When Na3Ba3AsSb2 (space group P-62m) is calculated with DFT-LDA, the hole mass (harmonic mean over directions) is 0.215 m_e.

We ran DFT-LDA on Li2Na2P2Sr (space group R-3m) and found that its hole mass (harmonic mean over directions) is 0.414 m_e.

When AgP3O6 (space group P2/m) is calculated with r2SCAN meta-GGA, the hole mass (harmonic mean over directions) is 1.089 m_e.

When Ag2LiRhH6 (space group P-3m1) is calculated with DFT (PBEsol), the hole mass (harmonic mean over directions) is 0.486 m_e, the shear modulus (Hill average) is 8.60 GPa, the Young's modulus (Hill average) is 24.16 GPa, the elastic constant C11 is 82.79 GPa, the elastic constant C12 is 70.99 GPa and the elastic constant C13 is 10.17 GPa.

We ran r2SCAN+rVV10 on strontium plumbate (SrPbO3) (space group R-3) (remark: doubtful) and found that its hole mass (harmonic mean over directions) is 2.167 m_e.

When Mg4Te3S (space group P-43m) is calculated with DFT (PBEsol) (remark: doubtful), the hole mass (harmonic mean over directions) is 0.610 m_e.

When CdN12Zn (space group P1) is calculated with MGGAC (remark: doubtful), the hole mass (harmonic mean over directions) is 3.033 m_e.

We ran DFT-LDA on Br2Cl2In2Se (space group Fmmm) and found that its hole mass (harmonic mean over directions) is 0.235 m_e, its highest zone-centre vibration of the computed cell is 248.4 cm⁻¹ and its energy of mixing from In2SeCl4 and In2SeBr4 in the I4/mmm structure is -1.013 meV/atom.

We ran DFT (PBEsol) on AlAs2Ga2P (space group I-4m2) and found that its hole mass (harmonic mean over directions) is 0.171 m_e.

We ran SCAN on BeCa3N2O (space group P4/mmm) and found that its hole mass (harmonic mean over directions) is 0.750 m_e.

When CaO2P2Sc2Sr (space group Pm) is calculated with DFT (PBEsol), the hole mass (harmonic mean over directions) is 0.550 m_e, the shear modulus (Hill average) is 9.47 GPa, the Young's modulus (Hill average) is 26.88 GPa, the highest zone-centre vibration of the computed cell is 582.7 cm⁻¹, the Poisson's ratio (Hill average) is 0.419 and the longitudinal speed of sound in a polycrystal is 4.805 km/s.

When CdCu2S2Se2Sn (space group C2) is calculated with HSE06 hybrid DFT, the hole mass (harmonic mean over directions) is 0.308 m_e.

When Li2NbO6Ta (space group Amm2) is calculated with AM05, the hole mass (harmonic mean over directions) is 3.230 m_e.

When Al4GaN5 (space group Immm) is calculated with r2SCAN meta-GGA, the hole mass (harmonic mean over directions) is 0.664 m_e.

We ran optB88-vdW on BaBr6Ge2 (space group C2/m) (remark: doubtful) and found that its hole mass (harmonic mean over directions) is 1.384 m_e.

When AlGa2O6Sc (space group C2/m) is calculated with r2SCAN meta-GGA, the hole mass (harmonic mean over directions) is 1.196 m_e.